Computed values

We ran hybrid DFT (HSE06) on F incorporated on the Se sublattice in Sc2TeSe2 (Immm, no. 71) and found that its trap level Et − Ev (0/+) is 1.32 eV and its trap depth Ec − Et (0/+) is 0.02 eV.

We ran hybrid DFT (HSE06) on the (0 1 1) GaIrS surface (Pmn21, no. 31) (Ga termination above S, from the bulk band edges) and found that its electron affinity is 4.5 eV.

When the (01-12) Zr3Ru4Sb surface (R-3m, no. 166) (half a plane of Zr termination above 2 Ru) is calculated with DFT (r2SCAN), the E_vac − EF is 3.0 eV.

When a N self-interstitial in SrTiN2 (P4/nmm, no. 129) (at the allowed chemical potentials that minimize its formation energy) is calculated with r²SCAN with HSE06 band edges, the energy of defect formation with the Fermi level at the gap centre is 2.50 eV.

When IrPSeS3 (C2/m, no. 12) is calculated with r²SCAN+rVV10, the distance to the convex hull is 97 meV atom⁻¹, the cohesive energy is 4.20 eV per atom, the ρ is 5.30 g cm⁻³ and the spin-orbit-corrected formation energy per atom is -0.352 eV per atom.

When a statistically disordered mixed crystal of Cu0.75Ag2.25AsS4 (Pmn21, no. 31) is calculated with DFT (r2SCAN), the average Cu–S nearest-neighbor distance is 2.32 angstrom and the average Ag–S nearest-neighbor distance is 2.55 angstrom.

We ran r²SCAN with HSE06 band edges on a missing P atom in ordered BeSiAs1.5P0.5 (C2, no. 5) and found that its number of unpaired spins in charge state +1 is 0.00, its number of unpaired spins in charge state 0 is 1 and its number of unpaired spins in charge state -1 is 0.00.

When a Mg self-interstitial in ordered Mg0.75Zn0.25S (P-43m, no. 215) (at the allowed chemical potentials that minimize its formation energy) is calculated with r²SCAN with HSE06 band edges (remark: further charges may be stable), the defect formation energy ΔHD,q (q = +2, EF = EV) is -2.64 eV, the defect formation energy ΔHD,q (q = +1, EF = EV) is 0.65 eV and the defect formation energy ΔHD,q (q = 0, EF = EV) is 3.94 eV.

We ran hybrid DFT (HSE06) on Cl incorporated on the O sublattice in CaGeO3 (calcium metagermanate) (P-1, no. 2) (2i site at (0.09, 0.1, 0.1)) and found that its trap level Et − Ev (−/+) is 3.69 eV and its trap depth Ec − Et (−/+) is 1.53 eV.

When Cl incorporated on the O sublattice in GaO (gallium monoxide) (P41212, no. 92) is calculated with r²SCAN with HSE06 band edges, the zero-phonon line (ZPL) for hole capture at q = -1 is 2.69 eV, the reorganization energy for hole capture by the q = -1 defect is 0.97 eV, the mean phonon energy of the q → q + 1 hole-capture transition with q = -1 is 37 meV, the lower limit on the Huang–Rhys factor for hole capture by a center of charge -1 is 26.4, the classical barrier height Eb for nonradiative h⁺ capture at q = -1 is 0.76 eV and the peak emission energy Eem for hole capture at charge -1 (if radiative) is 1.72 eV.

When In incorporated on the Sn sublattice in Al4SnO7 (Pmn21, no. 31) is calculated with DD-RSH-CAM, the trap level Et − Ev (0/+) is 1.70 eV, the trap depth Ec − Et (0/+) is 4.52 eV, the trap level Et − Ev (−/0) is 3.45 eV and the trap depth Ec − Et (−/0) is 2.77 eV.

When Te vacancy in Te2SO7 (Pmn21) (in the growth that favours it most) is calculated with r²SCAN+rVV10 with HSE06 band edges (remark: From another starting structure this defect rearranged the whole cell, so a lower form exists, its energies are upper limits, and its levels may be wrong), the defect formation energy ΔHD,q (q = +2, EF = EV) is 3.88 eV, the defect formation energy ΔHD,q (q = +1, EF = EV) is 4.07 eV, the defect formation energy ΔHD,q (q = 0, EF = EV) is 5.38 eV, the defect formation energy ΔHD,q (q = -1, EF = EV) is 6.58 eV, the defect formation energy ΔHD,q (q = -3, EF = EV) is 10.60 eV and the defect formation energy ΔHD,q (q = -4, EF = EV) is 12.13 eV.

When the (0 0 1) Ba5In2Bi surface (I4/mcm, no. 140) (half a plane of Bi termination above 2 Ba) is calculated with DFT (r2SCAN), the outward relaxation of surface Bi atoms relative to the slab center is -0.64 angstrom.

When As incorporated on the O sublattice in ordered Hf0.5Zr0.5O2 (P21, no. 4) (Wyckoff site 2a, x = 0.43, y = 0.14, z = 0.37) is calculated with hybrid DFT (HSE06) (remark: further charges may be stable), the PL band width W(300 K) for hole capture by the -1 state is 0.58 eV.

When FeBr2 (ferrous bromide) (C2/m, no. 12) is calculated with hybrid DFT (HSE06), the theoretical Eg (1L) is 3.02 eV.

When the (11-20) surface of Sc6IrTe2 (P-62m) (ending in Sc over 2 Sc) is calculated with DFT (r2SCAN), the E_vac − EF is 3.2 eV.